Simulation summary

ilmenite-type CoMnO₃, manganese-site vanadium, 1 in 8 by DFT-r2SCAN (remark: doubtful) => energy of substitution -1.24 eV
CrCdO6I [P312], neutral O vacancy, 27-atom cell by DFT-r2SCAN (remark: not the ground state) => net spin magnetic moment per cell 9 μ_B, maximum atom-resolved spin moment 2.467 μ_B
Sc₄In₂O(0 0 1) slab [#139], 22.6 Å film by v2-sregTM => work function φ 3.65 eV
MgY₄Ga₃ [#123], Ag(Mg), 1 in 4 by r2SCAN+SOC => D(E) averaged from about 0.4 eV below to about 0.4 eV above E_F 0.521 states/eV per atom
BaCu₂In [#166] by DFT-PBEsol => bulk modulus B_0 50 GPa
Rb₃RhH₆(1 1 0) slab [#225], 12.2 Å film by DFT-HSE06 => EA 1.30 eV
IrB₂(0 0 1) slab [#59], 8.0 Å film by DFT-r2SCAN => E_surf 2.47 J/m2
LiRuO₃(112̄0) slab [#167], 5.1 Å film by DFT-HSE06 => theoretical bandgap energy 0.00 eV